Simulation summary

| Crystal | Space group | Case | Functional | Remark | Result |
|---|---|---|---|---|---|
| cubic GdNi<sub>4</sub>In | F-43m | - | PBEsol | - | density of states within about 0.2 eV of the Fermi level 0.675 states/eV per atom; spin polarisation near the Fermi level 3.05 %; largest spin moment on one atom 6.778 μB |
| monoclinic K<sub>2</sub>Na<sub>2</sub>CuPdS<sub>4</sub> | Cm | - | r²SCAN+D3(BJ) | - | density of states within about 0.2 eV of the Fermi level 0.269 states/eV per atom |
| hexagonal LaYNi<sub>4</sub>Ga<sub>2</sub> | P-6m2 | ε<sub>biax</sub> = +3.6% in the (0001) plane | HLE17 | - | density of states within about 0.2 eV of the Fermi level 0.708 states/eV per atom |
| monoclinic Fe<sub>3</sub>CoMn<sub>2</sub> | C2/m | - | HSE06 | doubtful: the run may have ended in a false, metastable or unconverged electronic or spin state | density of states within about 0.2 eV of the Fermi level 0.445 states/eV per atom; spin polarisation near the Fermi level -25.72 %; largest spin moment on one atom 2.868 μB |
| Fe4PdAl5 | P4/mmm | - | PBEsol | - | density of states within about 0.2 eV of the Fermi level 0.861 states/eV per atom; spin polarisation near the Fermi level -57.63 %; largest spin moment on one atom 0.781 μB; magnetocrystalline anisotropy (positive for an easy axis) 0.009 meV/atom; magnetocrystalline anisotropy per volume (positive for an easy axis) 0.126 MJ/m³; orbital moment of the most magnetic element 0.034 μB |
| trigonal Fe<sub>3</sub>Co<sub>2</sub> | P-3m1 | - | PBEsol+SOC | - | density of states within about 0.2 eV of the Fermi level 0.678 states/eV per atom; largest spin moment on one atom 2.722 μB; largest orbital moment on one atom, in size 0.063 μB |
| orthorhombic TaMnNi<sub>5</sub>Rh | Pmmm | under uniaxial strain of +1.6% in the [010] direction | r2SCAN | - | density of states within about 0.2 eV of the Fermi level 0.660 states/eV per atom; spin polarisation near the Fermi level -36.73 %; largest spin moment on one atom 3.831 μB; energy relative to the unstrained cell 2.531 meV/atom; uniaxial stress, positive in tension 3.963 GPa |
| Sc2NbSb | P4/mmm | - | PBEsol | - | density of states within about 0.2 eV of the Fermi level 1.156 states/eV per atom; mean Fermi velocity 3.027 10⁵ m/s |
| cubic IrSn<sub>2</sub> | Fm-3m | - | PBEsol | - | density of states within about 0.2 eV of the Fermi level 0.433 states/eV per atom; mean Fermi velocity 7.653 10⁵ m/s |
| A15 Nb3Al | Pm-3n | -0.5% uniaxial strain along [001] | HISS | - | density of states within about 0.2 eV of the Fermi level 0.848 states/eV per atom; energy relative to the unstrained cell -1.642 meV/atom; uniaxial stress, positive in tension 2.887 GPa |
| VAu2 | Immm | - | BEEF-vdW | not the ground state; doubtful: it relaxed to a cell whose proportions differ from the given one's by over 8% | density of states within about 0.2 eV of the Fermi level 1.136 states/eV per atom; mean Fermi velocity 2.201 10⁵ m/s; spin polarisation near the Fermi level 69.12 %; largest spin moment on one atom 1.927 μB |
| orthorhombic La<sub>2</sub>YBiTe<sub>2</sub> | Imm2 | under uniaxial strain of +2.4% in the [001] direction | HSE06 | - | density of states within about 0.2 eV of the Fermi level 0.437 states/eV per atom; energy relative to the unstrained cell 3.119 meV/atom; uniaxial stress, positive in tension 1.255 GPa |
| rhombohedral CsReCl<sub>6</sub> | R-3m | pressure: 1 GPa | r2SCAN | doubtful: the average over energy may be far from the value at the Fermi level itself, and can even change the other way | density of states within about 0.2 eV of the Fermi level 0.479 states/eV per atom |
| Au2GaSn2 | Cmc21 | -1.2% uniaxial strain along [010] | HSE12s | - | density of states within about 0.2 eV of the Fermi level 0.223 states/eV per atom; energy relative to the unstrained cell 0.671 meV/atom; uniaxial stress, positive in tension -0.719 GPa |
| orthorhombic TiGa<sub>2</sub> | Cmmm | - | r²SCAN-L | - | density of states within about 0.2 eV of the Fermi level 0.404 states/eV per atom |
| orthorhombic Hf<sub>2</sub>WRu<sub>3</sub>Si<sub>3</sub> | Amm2 | - | PBEsol | - | density of states within about 0.2 eV of the Fermi level 0.564 states/eV per atom |